DFT results

* Ag3SnTe4 (I-42m), (001) facet: r2SCAN electron work function 5.5 eV
* MgGaAlO4 (P4122), (110) facet: r2SCAN ionization potential (IP) 6.5 eV
* Be5Te3Se2 (I-4m2), lithium substituting for beryllium: a hydrogen-like model (on r2SCAN's band mass) (remark: a hydrogen-like estimate) depth ΔE of the deepest defect level from the closer of Ec and Ev 0.11 eV, dopant acceptor level above the VBM 0.11 eV
* CuAu2AsO4 (P1): r2SCAN ε_elec from r2SCAN 7.85
* KSn2Se4 (Cm): r2SCAN computed VBM–CBM gap 1.6 eV
* Ti8W2Os (C2/m), NM calculation: r2SCAN E_f -0.1 eV per atom
* Th2MgGa2 (P4/mbm): r2SCAN magnetic moment 0.0 μB/atom
* KCaAs (P4/nmm): r2SCAN+rVV10 theoretical density 2.60 g/cc, energy relative to the most stable decomposition products -60 meV per atom, cohesive energy Ec 3.10 eV per atom